{"formula": "first transition state in the aqueous oxidation of the Ga-As bond of GaCl2(H2O)-AsH2 (a cluster model of GaAs) by H2O2", "case": "3 further explicit waters, etchant at 1 mol/L, multistep oxidation; at this point: As-O forms, O-O breaks and 3 H transfers", "xc": "ωB97M-V/SMD//B3LYP-D4", "remark": "probably too high, as this functional overestimates saddles with a long O-O bond", "WBI of the Ga–As bond to the leaving group": 0.90, "IAO partial charge of the central Ga [e]": 0.78, "charge of the departing As atom in the intrinsic atomic orbital basis [e]": 0.07}
{"formula": "a free-standing (011) film of 5 cation layers cut from monoclinic (P21/c) HfO2", "case": "bare", "xc": "r2SCAN+rVV10", "remark": "this method missed its lab check", "relative change in interlayer spacing from the bulk value for cation layers 1 and 2 (layer 1 at the face with the higher vacuum level) [%]": -2.9, "relative change in interlayer spacing from the bulk value for cation layers 2 and 3 (layer 1 at the face with the higher vacuum level) [%]": -1.5, "relative change in interlayer spacing from the bulk value for cation layers 3 and 4 (layer 1 at the face with the higher vacuum level) [%]": 5.5, "relative change in interlayer spacing from the bulk value for cation layers 4 and 5 (layer 1 at the face with the higher vacuum level) [%]": -17.0}
{"formula": "beta-Si3N4", "case": "C atom occupying a N lattice site, at the N site with 3 Si neighbors (average distance 1.74 Å), spin moment 1 μB in the 0 charge state and 0 μB in the -1 charge state, with the 0 charge state in a metastable structure", "xc": "HSE06", "remark": "such energies were too low in their lab check", "vertical optical emission energy, conduction band to defect, charge 0 before capture [eV]": 2.98, "vertical photoionization energy for electron emission from charge state -1 [eV]": 4.57, "vertical emission energy for recombination of a valence band hole with the defect in charge state -1 [eV]": 1.20, "vertical photoionization energy for hole emission from charge state 0 [eV]": 2.79}
{"formula": "substitutional F on the O site in amorphous In-Ga-O (In:Ga = 2:1)", "case": "O site originally coordinated by two Ga (1.92, 1.94 Å) and one In (2.06 Å), Fermi level at the CBM, referenced to ½F2 and ½O2", "xc": "HISS", "remark": "a learned potential made the glass; not checked against measurements; one site in one model", "defect formation energy E^f[X^q] for q = -1 [eV]": 0.60}
{"formula": "F adsorbed on clean TiN(100), coverage 2.8 nm⁻²", "case": "surface area of 0.71 nm² per cell", "xc": "r2SCAN+rVV10", "remark": "from a provisional projection", "initial-state average ICOHP of the back bonds to N left unbroken, for surface Ti that gains 1 added F neighbors [eV]": -3.52, "average Ti-N back-bond ICOHP after surface modification (unbroken bonds, surface Ti with 1 added F) [eV]": -2.97}
{"formula": "SiO2 (amorphous, 4.1 surface OH per nm²)", "case": "N atom (in NH2; bonded to 2 H, and to O of the surface; accepting an H bond from O) of reacted NH (turned into NH2 (with H from the slab, on O)), areal coverage of 0.69 per square nanometer", "xc": "r2SCAN+rVV10", "remark": "one small patch, and a learned potential made the glass; the surface is metastable, as it has a lower form; other products may be lower", "r(N-H) [angstrom]": 1.02, "N–O(surf) bond length [angstrom]": 1.46, "accepted H-bond length (H···acceptor, O donor) [angstrom]": 2.23, "height above the topmost non-hydrogen atom of the adsorbate-free surface [angstrom]": 0.1}
{"formula": "the reactant complex of the gas-phase reaction MoO2Br2 + SiH(OSiH3)3 → MoH(O)2Br + SiBr(OSiH3)3", "case": "singlet; second reactant: a molecular model of a hydride; surface modeled: silica", "xc": "PW6B95-D3(BJ)//ωB97X-D3(BJ)", "remark": "not checked against measurements", "H(298 K) − ΣH(free reactants, 298 K) [kJ mol⁻¹]": -33.8}
{"formula": "diamond cubic Si", "sg": "Fd-3m", "case": "interstitial Ca, charge +1, spin 1/2, about C3v symmetry, nucleus: Si with 4 Si at 2.35 to 2.36 Å, 5.98 Å from the atom with the most spin, mean of 3 alike", "xc": "PBEsol on HSE06 geometries", "remark": "probably depends on the cell's size; the isotropic part lacks core polarization", "isotropic HFCC of ²⁹Si [MHz]": -25.6, "anisotropic HF interaction constant b for ²⁹Si (defined by A∥ = a + 2b) [MHz]": -0.35}
{"formula": "aqueous transformation of the reactants H2O2 and Sc(OH)2(NHSc(OH)2(H2O))(H2O) into the products Sc(OH)2(OOH)(H2O) and Sc(OH)2(NH2)(H2O)", "case": "pure water as a continuum only, non-dissociated solutes at 1 mol/L", "xc": "ωB97M-V/C-PCM//B3LYP-D4", "remark": "checked against only a few measurements", "reaction Gibbs energy Δ_rG at 25 °C [kJ mol⁻¹]": -60.0}
{"formula": "5-layer stack of GaSe in AbbA BccB CaaC AbbA BccB stacking", "case": "stacking listed bottom to top, anions in uppercase", "xc": "rev-vdW-DF2", "remark": "not checked against measurements", "energy of the valence band top measured from the vacuum level above [eV]": -5.422, "vacuum-aligned CBM (top-side vacuum reference) [eV]": -4.474}
{"formula": "electron-attachment-induced fragmentation of gaseous Pt(PF3) into PF3⁻ and a neutral platinum atom", "xc": "B2GP-PLYP-D3(BJ)//ωB97X-D3(BJ)", "remark": "not checked against measurements; includes a large, rough spin-orbit shift; a ground state's spin is unsure", "thermochemical threshold E_th(0 K) [eV]": 3.43}
{"formula": "InGaZnO4 in the amorphous phase", "case": "Zn atom (bonded to 5 O; 3.78 Å from the defect) at an O vacancy (charge +2; the missing O was bonded to 3 In and 1 Ga; nearest metals Ga at 2.2 Å, In at 2.2 Å, In at 2.3 Å, In at 2.6 Å and Ga at 3.4 Å)", "xc": "r²SCAN", "remark": "such values missed their lab check; a learned potential made the glass", "⁶⁷Zn quadrupole coupling C_Q (eQV_zz/h) [MHz]": -11.9, "asymmetry parameter η of the electric field gradient tensor": 0.73}
{"formula": "KZrS2", "sg": "R-3m, no. 166", "case": "DFT-r2SCAN optimised crystal structure", "xc": "HSE06", "remark": "the lattice has imaginary phonons at 295 K in one or more functionals", "resistivity–mean free path product for transport along a, constant-λ approximation [×10⁻¹⁶ Ω m²]": 13.9, "ρ₀λ product along c (constant mean free path approximation) [×10⁻¹⁶ Ω m²]": 280, "product of bulk resistivity and electron mean free path ρ_0λ (constant λ, conductivity averaged over directions) [×10⁻¹⁶ Ω m²]": 20.4}
{"formula": "S/Mo(110) with 7.2 S atoms nm⁻² adsorbed on the originally clean surface", "case": "surface area of 0.84 nm² per cell", "xc": "r2SCAN+rVV10", "remark": "this method missed its lab check on level shifts", "electronic work function [eV]": 5.17, "shift in work function (ΔΦ) caused by the surface modification [eV]": 0.51}
{"formula": "isolated neutral Rb–Ag atom pair", "case": "lowest state found, referenced to the free atoms", "xc": "scalar-relativistic ωB97M-V", "remark": "not checked against measurements", "pair interaction energy at an interatomic distance of 1.3 Å [eV]": 53.84, "pair interaction energy at an interatomic distance of 1.4 Å [eV]": 35.67, "pair interaction energy at an interatomic distance of 1.5 Å [eV]": 23.69, "pair interaction energy at an interatomic distance of 1.6 Å [eV]": 15.73, "pair interaction energy at an interatomic distance of 1.8 Å [eV]": 6.826, "pair interaction energy at an interatomic distance of 2 Å [eV]": 2.693}
{"formula": "MgO", "case": "F–F complex (F_O–F_O), lowest formation energy configuration for each q", "xc": "DD-r2SCAN", "remark": "not checked against measurements", "lowest eigenvalue of the elastic dipole tensor in charge state 0 (positive for lattice expansion) [eV]": 14.1, "middle principal value of the elastic dipole tensor P_ij at q = 0 (positive = expands the crystal) [eV]": 14.9, "elastic dipole tensor, max. principal value (q = 0, > 0 for expansion) [eV]": 22.5}